DFT results

[TASK] interstitial-type B defect near the boundary of non-crystalline Al2O3 on non-crystalline InGa3Zn2O8, 1.4 Å into the amorphous InGa3Zn2O8 from interface 2, bonded to 4 O at charge +3, bonded to 1 Ga + 2 O at charge +1 (remark: one site in one model; the glass itself may hold the carrier; includes a wider rearrangement of the stack; the defect moves or rebonds away from this site; not converged with the cell's size; an unsure charge correction; its depth differs with its charge; the same calculation in HSE06 missed its lab check): transition level above valence band of amorphous InGa3Zn2O8 (+3/+1) = 2.54 eV
[HSE06] interstitial-type O defect near the boundary of non-crystalline HfO2 on non-crystalline InGa3Zn2O8, depth 1.0 Å in a-InGa3Zn2O8 from interface 2, q = +2: 1 Hf, 1 In and 2 O neighbours, q = -2: 2 Hf and 1 In neighbours (remark: one site in one model; a metastable level; the glass itself may hold the carrier; the defect moves or rebonds away from this site; this method missed its lab check): transition level above valence band of amorphous InGa3Zn2O8 (0/-1) = 2.85 eV, transition level below conduction band of amorphous InGa3Zn2O8 (0/-1) = 0.01 eV, transition level above valence band of amorphous HfO2 (0/-1) = 2.75 eV, transition level below conduction band of amorphous HfO2 (0/-1) = 2.80 eV